{"compound": "Co1 Ge1 Mn1", "space_group": "Ima2", "method": "r²SCAN", "shear modulus G [GPa]": 69, "Young's modulus [GPa]": 179}
{"compound": "In3 Rh1", "space_group": "P42/mnm", "method": "r²SCAN", "enthalpy of formation [eV per atom]": -0.39}
{"compound": "Ba1 Bi1 Nb1", "space_group": "I4/mmm", "method": "r²SCAN+rVV10", "incompressibility [GPa]": 29}
{"compound": "YCo3B2", "space_group": "P6/mmm", "system": "no spin", "method": "r²SCAN", "shear modulus G [GPa]": 134, "Young's modulus [GPa]": 335}